PZT 50/50 [I4mm] by r2SCAN with the gap of HSE06, with independent particles -> film's extinction coefficient k at 633 nm 0.00, film's refractive index n at 633 nm 2.45